Calculated properties

r2SCAN meta-GGA gives LaAg₄Zn₂ intermetallic (I4/mmm) a formation energy of -0.2 eV per atom.

r2SCAN+rVV10 gives C₁₃H₉BF₂N₂S (Cc) a formation energy of -0.3 eV per atom.

r2SCAN meta-GGA gives the strontium yttrium copper silicide SrYCuSi₃ (Fmmm) a formation energy of -0.6 eV per atom.

r2SCAN meta-GGA gives the yttrium manganese silicide Y₂Mn₃Si₅ (Cm) a formation energy of -0.5 eV per atom.

r2SCAN+U predicts that the silver vanadium fluoride AgVF₅ (C2/c) has a formation energy of -2.5 eV per atom.

r2SCAN+rVV10 predicts that C₈H₈Cl₄N₄Zn (Cmcm) has a formation energy of -0.4 eV per atom.

r2SCAN meta-GGA predicts that Sr2MgSn2 (C2/m) has a formation energy of -0.7 eV per atom.

r2SCAN meta-GGA gives NbFe₅ intermetallic (F-43m) a formation energy of 0.0 eV per atom.

r2SCAN meta-GGA predicts that MnNiRuGe (F-43m) has a formation energy of -0.3 eV per atom.

r2SCAN meta-GGA predicts that the titanium vanadium nitride Ti₇VN₈ (Fm-3m) has a formation energy of -1.9 eV per atom.

r2SCAN meta-GGA predicts that Ir₈Cu intermetallic (I4/mmm) has a formation energy of 0.1 eV per atom.

r2SCAN+rVV10 gives TeS₇Br₂ (Pnma) a formation energy of -0.1 eV per atom.